{"compound": "AlAgCo", "space_group": "P3m1", "system": "(0001) in-plane biaxial strain of +2.4%", "method": "LDA", "magnetic moment [μB per atom]": 0.30}
{"compound": "NiPtCo", "space_group": "Imm2", "system": "(001) in-plane biaxial strain of -1%", "method": "PBEsol", "magnetic moment [μB per atom]": 0.94}